{"formula": "Ta4Nb3W2", "sg": "C2/m", "xc": "r2SCAN", "R at λ = 450 nm [%]": 50, "R at λ = 550 nm [%]": 51, "R at λ = 633 nm [%]": 52, "R at λ = 650 nm [%]": 52}
{"formula": "Nb-Pd-Zn compound NbPd₂Zn", "sg": "P4/mmm", "xc": "r2SCAN", "R at λ = 450 nm [%]": 48, "R at λ = 550 nm [%]": 57, "R at λ = 633 nm [%]": 60, "R at λ = 650 nm [%]": 61}
{"formula": "niobium vanadium gallium carbide NbV₃Ga₂C₂", "sg": "P3m1", "xc": "r2SCAN", "R at λ = 450 nm [%]": 53, "R at λ = 550 nm [%]": 50, "R at λ = 633 nm [%]": 50, "R at λ = 650 nm [%]": 50}
{"formula": "Ba2AgIn", "sg": "P4/mmm", "xc": "r2SCAN", "R at λ = 450 nm [%]": 57, "R at λ = 550 nm [%]": 53, "R at λ = 633 nm [%]": 45, "R at λ = 650 nm [%]": 45}